| Compound | Space group | Method | Remark | Electron effective mass [m₀] |
|---|---|---|---|---|
| Hg2SnSiP4 | No. 82 | vdW-DF-C09 | - | 0.05 |
| Lu2In2Se5S | No. 8 | HSE06+D3(BJ) | - | 0.19 |
| BaSrHgSb2 | No. 36 | HSE | - | 0.12 |
| Cs3Rb2AuSb2 | No. 166 | rev-vdW-DF2 | - | 0.18 |
| Mg4InNbO8 | No. 216 | r²SCAN | doubtful | 3.49 |
| FrCsRhF5 | Pmmm | r²SCAN | doubtful | 0.77 |
| Na2LiLu3S6 | C2/m | GGA-PBEsol | doubtful | 0.47 |
| Ga3AlP3Sb | No. 160 | HSE | - | 0.20 |